Q: What does DD-r2SCAN give for the N interstitial next to the N interstitial in baddeleyite-type HfO2 (lowest formation energy configuration for each q) (remark: not checked against measurements)?
A: The lowest diagonal component of the elastic dipole tensor in its principal axes, for charge state +4 and a Fermi level at the valence band edge (positive if it swells the crystal) is 9.7 eV, the second-largest principal value of the elastic dipole tensor Pij at q = +4 with the Fermi level at the valence band edge (positive sign for expansion) is 14.0 eV and the largest principal value of the elastic dipole tensor in charge state +4 with the Fermi level at the VBM (positive for lattice expansion) is 25.6 eV.

Q: What does HSE06 give for the N interstitial next to the O interstitial in 4H-SiC [P63mc] (lowest formation energy configuration for each q) (remark: not checked against measurements)?
A: The lowest diagonal component of the elastic dipole tensor in its principal axes, for charge state +2 and a Fermi level at the valence band edge (positive if it swells the crystal) is 12.5 eV, the second-largest principal value of the elastic dipole tensor Pij at q = +2 with the Fermi level at the valence band edge (positive sign for expansion) is 13.5 eV and the largest principal value of the elastic dipole tensor in charge state +2 with the Fermi level at the VBM (positive for lattice expansion) is 47.7 eV.